First-principles data

## AlB2-type B₂Cr (P6/mmm)
MS-B86bl results
net moment: 0.6 μB/atom

## HfS₃Se₅V₃ (P3m1)
r2SCAN+D3(BJ) results
net moment: 0.3 μB/atom

## BrCs₂I₅MnSr (I4mm)
HSEsol results
net moment: 0.5 μB/atom

## Mn₃S₂Te₂Zn (Pm)
HLE16 results
net moment: 0.0 μB/atom

## Ag₄TiY (Cmmm), on the lattice of YScAg4
HSE results
net moment: 0.2 μB/atom

## VPdPt2 (P4/mmm)
optB86b-vdW+SOC results
net moment: 0.3 μB/atom

## MoVS2Se2 (P3m1), at 1 GPa
LDA results
net moment: 0.1 μB/atom

## Ba₂LaO₆Ru (R-3), -0.75% biaxial strain in the (0001) plane
HISS results
remark: not the ground state
net moment: 0.3 μB/atom

## Ca₂O₃V (Immm), -1.6% uniaxial strain along [010]
PBEsol+U+SOC results
net moment: 0.0 μB/atom

## Mn3FeNi2Ge2 (Fmmm)
GGA-PBEsol results
net moment: 1.2 μB/atom

## CaFe2Al3 (P4/mmm)
HSE results
net moment: 0.9 μB/atom

## ZrNi3Si2 (P6/mmm)
GGA-PBEsol results
net moment: 0.1 μB/atom

## HfN₄VZr₂ (Pmmm)
r²SCAN results
net moment: 0.3 μB/atom

## Co₈Sn (I4/mmm)
AM05 results
net moment: 1.3 μB/atom

## CoCrSiTi (F-43m), on the lattice of CrMnCoSi
r2SCAN-L results
net moment: 0.2 μB/atom

## FeN₂ (Pnnm), on the lattice of RuN2
r²SCAN results
net moment: 0.8 μB/atom

## Ba₂IrO₆Zn (Fm-3m), -2% biaxial strain in the (001) plane
LDA results
remark: not the ground state
net moment: 0.2 μB/atom

## L21 AlCo₂Nb
LDA results
net moment: 0.4 μB/atom
observed: saturation moment per atom = 0.338 μB (L2_1)

## Cu₃W (Pm-3m), on the lattice of WRu3
HSE results
net moment: 0.5 μB/atom

## F₆FeK (R-3m)
GGA-PBEsol results
net moment: 0.4 μB/atom

## CoFeGe₄Mn₂Y₂ (C222)
r2SCAN+rVV10 results
net moment: 1.1 μB/atom

## FeO₄Ta (F222)
rev-vdW-DF2 results
net moment: 0.0 μB/atom

## Al₃MnRh₂ (P4/mmm)
HSE results
net moment: 0.5 μB/atom

## GeMn₂ (P6₃/mmc), +3% shear strain between [0001] and [11-20]
r²SCAN results
net moment: 2.1 μB/atom

## Br₂Cl₄Cs₂Mn (I4/mmm)
GGA-PBEsol results
net moment: 0.3 μB/atom

## Fe₂Mn₃Ni (C2/m)
GGA-PBEsol results
remark: not the ground state; doubtful
net moment: 0.3 μB/atom

## Cl₆CsMoNa (P312), +2.4% biaxial strain in the (0001) plane
TASK results
net moment: 0.2 μB/atom

## FeNaO₃ (R-3)
HSE results
net moment: 0.0 μB/atom

## SrCo3O4 (P4/mmm)
optB88-vdW+U results
net moment: 1.1 μB/atom

## Co₂PdSc₃ (P4/mmm)
r2SCAN+rVV10 results
net moment: 0.2 μB/atom

## Ba₂Er₂O₅ (C2/m), +0.75% biaxial strain in the (010) plane
r²SCAN results
net moment: 0.7 μB/atom

## Ca₂HfSb₄V (P2/m)
r2SCAN+SOC results
net moment: 0.2 μB/atom